Calculated properties

We ran r²SCAN+rVV10 on PdTa2O7 (space group No. 14) and found that its E_form is -2.2 eV/atom.